Calculated properties

According to r²SCAN, BaRh [Cmcm, no. 63] has a resistivity times mean free path along worst axis of 43.2 ×10⁻¹⁶ Ω m².